Computed values

r²SCAN gives CoNi3Si8 (space group P4/mmm, no. 123) a net magnetic moment of 0.0 μB per atom.

r²SCAN gives α-Zr5Si4 a net magnetic moment of 0.0 μB per atom.

r²SCAN predicts that Ta4Co5Si3 (space group Amm2) (remark: the magnetic order is undecided) has a net magnetic moment of 0.1 μB per atom.

r2SCAN+rVV10 gives Ba3Cd2Sb2F4 (space group I4/mmm, no. 139) a net magnetic moment of 0.0 μB per atom.

r²SCAN predicts that ScZrCo2 (space group Fm-3m, no. 225) has a net magnetic moment of 0.3 μB per atom.

r²SCAN predicts that A-La2O3 has a net magnetic moment of 0.0 μB per atom.

rev-vdW-DF2 gives Sc3N2 (space group R-3m, no. 166) a net magnetic moment of 0.0 μB per atom.

r²SCAN gives ZrGa3 (space group I4/mmm) a net magnetic moment of 0.0 μB per atom.

r²SCAN gives Zr3Te (space group Amm2) (remark: the magnetic order is undecided) a net magnetic moment of 0.0 μB per atom.

GGA-PBEsol gives Hf3Nb2Al3N (space group P6_3/mcm, no. 193) a net magnetic moment of 0.0 μB per atom.

r²SCAN predicts that Nb2CoB2 (space group P4/mbm, no. 127) has a net magnetic moment of 0.4 μB per atom.

r²SCAN predicts that V2CoOs (space group P4/mmm, no. 123) has a net magnetic moment of 0.0 μB per atom.

r²SCAN predicts that Fe5Co4Al (space group P4/mmm, no. 123) has a net magnetic moment of 2.1 μB per atom.

r²SCAN gives Ca4Ge3Si (space group Pmm2) a net magnetic moment of 0.0 μB per atom.

r²SCAN predicts that ZrTa3Re4 (space group Im-3m, no. 229) has a net magnetic moment of 0.0 μB per atom.

GGA-PBEsol predicts that TaVCr (space group P4_122, no. 91) has a net magnetic moment of 0.0 μB per atom.

r²SCAN predicts that PbHf2O6 (space group Pbcn) has a net magnetic moment of 0.0 μB per atom.

GGA-PBEsol gives Sc6CN2 (space group P-31m, no. 162) a net magnetic moment of 0.0 μB per atom.

r²SCAN predicts that Zn4SiP4 (space group P-4m2, no. 115) has a net magnetic moment of 0.0 μB per atom.

r²SCAN predicts that Nb2CoIr2 (space group Cmmm, no. 65) has a net magnetic moment of 0.0 μB per atom.

r²SCAN predicts that PaN (space group Fm-3m) has a net magnetic moment of 0.0 μB per atom.

r²SCAN gives BaSrPbTiO6 (space group I-4, no. 82) a net magnetic moment of 0.0 μB per atom.

r²SCAN gives Ca2MgMn2As2O2 (space group I4/mmm) a net magnetic moment of 0.0 μB per atom.

r²SCAN predicts that Y2Nb3Si4 (space group Pnma, no. 62) has a net magnetic moment of 0.0 μB per atom.

r²SCAN gives Sr2Cd2SbAsF2 (space group Pmma, no. 51) a net magnetic moment of 0.0 μB per atom.

r²SCAN gives Ca2Hf3O8 (space group C2/m, no. 12) a net magnetic moment of 0.0 μB per atom.

r²SCAN predicts that Hf3Ta2C4 (space group P-3m1, no. 164) has a net magnetic moment of 0.0 μB per atom.

r²SCAN predicts that Nb9AuIn (space group I4mm, no. 107) has a net magnetic moment of 0.0 μB per atom.

r²SCAN gives Mn2CoH6 (space group Fm-3m, no. 225) a net magnetic moment of 0.0 μB per atom.

r2SCAN+rVV10 gives eta-Mn3N2 (space group I4/mmm, no. 139) a net magnetic moment of 0.0 μB per atom.

r²SCAN gives Bi2Cd2O7 (space group Fd-3m, no. 227) a net magnetic moment of 0.0 μB per atom.

r²SCAN predicts that Mg2Pd2Si (space group C2/c, no. 15) has a net magnetic moment of 0.0 μB per atom.